{"formula": "single layer of SnS-type PbGeSSe with Ge and Se in the upper sublayer and Pb and S in the lower sublayer", "case": "relaxed from a polar start", "xc": "PBEsol", "remark": "not checked against measurements", "effective charge of a metal atom over its polar displacement [e]": 5.1}